DFT results

- BiNb₂K₃O₉ (P-3m1): B3PW91 computed E_gap 3.09 eV
- Ag₂CaBaAs₂ (P-3m1), +2% (11-20) biaxial strain: hybrid DFT (HSE06) computed E_gap 0.31 eV